DFT results

## iron zirconium sulfide (FeZr2S4) (No. 8)
DFT-r2SCAN results
energy separation to the next valence band of the same spin: 0.26 eV

## RbKFeO3 (P-1)
r²SCAN+U results
energy separation to the next valence band of the same spin: 0.25 eV

## CoGa2Br6Cl2 (C2/m)
r²SCAN+U+rVV10 results
energy separation to the next valence band of the same spin: 0.00 eV

## PdReCl6 (C2/m)
r²SCAN+rVV10 results
energy separation to the next valence band of the same spin: 0.02 eV

## Bi4MnSe7 (C2/m)
r²SCAN+rVV10 results
energy separation to the next valence band of the same spin: 0.12 eV